Computed values

compound  case  functional  remark  electron-impact total ionization cross section (TICS) at 10 eV [Å²]  electron-impact total ionization cross section (TICS) at 12 eV [Å²]  electron-impact total ionization cross section (TICS) at 15 eV [Å²]  electron-impact total ionization cross section (TICS) at 20 eV [Å²]  electron-impact total ionization cross section (TICS) at 30 eV [Å²]  electron-impact total ionization cross section (TICS) at 50 eV [Å²]
gaseous PFBr  name: bromofluorophosphorus  binary-encounter-Bethe (BEB) theory on G0W0 levels//ωB97X-D3(BJ)  not checked against measurements  0.104  0.396  1.58  3.45  6.07  8.08
gaseous Mg(NH2)(OiPr)  name: amido(isopropoxo)magnesium  binary-encounter-Bethe (BEB) theory on G0W0 levels//ωB97X-D3(BJ)  not checked against measurements  0.236  0.979  2.77  6.51  11.7  15.8
gaseous SeMe(iPr)  name: isopropyl(methyl)selenium  binary-encounter-Bethe (BEB) theory on G0W0 levels//ωB97X-D3(BJ)  not checked against measurements  0.543  1.34  3.21  7.14  12.5  16.5
gaseous InMe3(PH3)  name: trimethyl(phosphine)indium  binary-encounter-Bethe (BEB) theory on G0W0 levels//ωB97X-D3(BJ)  not checked against measurements  0.445  1.38  3.69  8.39  14.8  19.5
gaseous ZnCpCl  name: chloro(cyclopentadienyl)zinc  binary-encounter-Bethe (BEB) theory on G0W0 levels//ωB97X-D3(BJ)  not checked against measurements  0.210  0.959  2.85  6.43  11.7  16.2
gaseous SiF2Br  name: bromodifluorosilyl radical  binary-encounter-Bethe (BEB) theory on G0W0 levels//ωB97X-D3(BJ)  not checked against measurements  0.00170  0.171  1.06  2.79  5.57  7.97
gaseous HfCl3(NiPr2)  name: trichloro(diisopropylamido)hafnium  binary-encounter-Bethe (BEB) theory on G0W0 levels//ωB97X-D3(BJ)  not checked against measurements  0.125  0.572  4.31  12.3  23.3  32.0
gaseous MoBr2(CO)  name: dibromo(carbonyl)molybdenum  binary-encounter-Bethe (BEB) theory on G0W0 levels//ωB97X-D3(BJ)  not checked against measurements  0.244  1.48  4.36  8.31  13.3  16.7
gaseous PHBr  name: bromohydridophosphorus  binary-encounter-Bethe (BEB) theory on G0W0 levels//ωB97X-D3(BJ)  not checked against measurements  0.0940  0.583  2.06  4.25  6.92  8.53
gaseous TaF2  name: tantalum difluoride  binary-encounter-Bethe (BEB) theory on G0W0 levels//ωB97X-D3(BJ)  not checked against measurements; a ground state's spin is unsure  0.435  1.02  1.75  3.29  5.35  7.04
gaseous RuH2(CO)  name: carbonyldihydridoruthenium  binary-encounter-Bethe (BEB) theory on G0W0 levels//ωB97X-D3(BJ)  not checked against measurements  0.335  1.10  2.56  4.99  8.09  10.4
gaseous FeCl2(CO)3  name: tricarbonyldichloroiron  binary-encounter-Bethe (BEB) theory on G0W0 levels//ωB97X-D3(BJ)  not checked against measurements; a ground state's spin is unsure  0.0215  0.673  2.59  5.99  11.8  17.1